Simulation summary

When the Mg_Al defect in sapphire (alumina) (ground-state configuration in each charge state) is calculated with HSEsol (remark: the supercell may bias an open shell's anisotropy; not checked against measurements), the lowest eigenvalue of the elastic dipole tensor in charge state 0 (positive for lattice expansion) is 5.5 eV, the P2 (q = 0), elastic dipole tensor eigenvalue with P1 ≤ P2 ≤ P3 (positive for expansion) is 9.6 eV and the maximum eigenvalue of the elastic dipole tensor Pij for q = 0 (positive = expansive) is 10.3 eV.

We ran r2SCAN on the Ru_Si defect in 4H-silicon carbide [P63mc, #186] (ground-state configuration in each charge state) (remark: not checked against measurements) and found that its lowest eigenvalue of the elastic dipole tensor in charge state 0 (positive for lattice expansion) is 7.3 eV, its P2 (q = 0), elastic dipole tensor eigenvalue with P1 ≤ P2 ≤ P3 (positive for expansion) is 7.3 eV and its maximum eigenvalue of the elastic dipole tensor Pij for q = 0 (positive = expansive) is 7.6 eV.

We ran HSE06 on a nearest-neighbor C_O–Si_Hf pair in monoclinic hafnium oxide [P21/c, #14] (ground-state configuration in each charge state) (remark: not checked against measurements) and found that its lowest eigenvalue of the elastic dipole tensor in charge state +2, with the Fermi level at the VBM (positive for lattice expansion) is -9.0 eV, its intermediate principal value of the elastic dipole tensor (positive = expansive) for charge state +2, Fermi level at the VBM is -3.0 eV and its largest eigenvalue of the defect force-dipole tensor at charge +2, with the Fermi level at the valence band edge (positive when the defect expands the lattice) is 4.8 eV.

We ran HSE06 on a nearest-neighbor C_Si–In_Si pair in diamond cubic silicon [Fd-3m, #227] (ground-state configuration in each charge state) and found that its lowest eigenvalue of the elastic dipole tensor in charge state -1, with the Fermi level at the VBM (positive for lattice expansion) is -8.8 eV, its intermediate principal value of the elastic dipole tensor (positive = expansive) for charge state -1, Fermi level at the VBM is -8.8 eV and its largest eigenvalue of the defect force-dipole tensor at charge -1, with the Fermi level at the valence band edge (positive when the defect expands the lattice) is -6.1 eV.

We ran HSE06 on the Hg_Al defect in wurtzite aluminum nitride (ground-state configuration in each charge state) (remark: not checked against measurements) and found that its lowest eigenvalue of the elastic dipole tensor in charge state -1, with the Fermi level at the VBM (positive for lattice expansion) is 10.6 eV, its intermediate principal value of the elastic dipole tensor (positive = expansive) for charge state -1, Fermi level at the VBM is 18.3 eV and its largest eigenvalue of the defect force-dipole tensor at charge -1, with the Fermi level at the valence band edge (positive when the defect expands the lattice) is 18.3 eV.

We ran r2SCAN on a nearest-neighbor N_O–Cu_i pair in quartz (silica) [P3221, #154] (ground-state configuration in each charge state) (remark: the supercell may bias an open shell's anisotropy; not checked against measurements) and found that its lowest eigenvalue of the elastic dipole tensor in charge state +2, with the Fermi level at the VBM (positive for lattice expansion) is -1.6 eV, its intermediate principal value of the elastic dipole tensor (positive = expansive) for charge state +2, Fermi level at the VBM is 2.0 eV and its largest eigenvalue of the defect force-dipole tensor at charge +2, with the Fermi level at the valence band edge (positive when the defect expands the lattice) is 3.4 eV.

When a nearest-neighbor C_O–C_O pair in monoclinic zirconia [P21/c, #14] (ground-state configuration in each charge state) is calculated with r2SCAN (remark: the supercell may bias an open shell's anisotropy; not checked against measurements), the lowest eigenvalue of the elastic dipole tensor in charge state +1, with the Fermi level at the VBM (positive for lattice expansion) is -1.2 eV, the intermediate principal value of the elastic dipole tensor (positive = expansive) for charge state +1, Fermi level at the VBM is 1.7 eV and the largest eigenvalue of the defect force-dipole tensor at charge +1, with the Fermi level at the valence band edge (positive when the defect expands the lattice) is 7.7 eV.

When a nearest-neighbor Hf_In–V_In pair in monoclinic IGZO [P2/m, #10] (ordered-cation model, ground-state structure for each q) is calculated with DD-r2SCAN (remark: the supercell may bias an open shell's anisotropy; not checked against measurements), the lowest eigenvalue of the elastic dipole tensor in charge state -1, with the Fermi level at the VBM (positive for lattice expansion) is -2.2 eV, the intermediate principal value of the elastic dipole tensor (positive = expansive) for charge state -1, Fermi level at the VBM is 0.6 eV and the largest eigenvalue of the defect force-dipole tensor at charge -1, with the Fermi level at the valence band edge (positive when the defect expands the lattice) is 3.6 eV.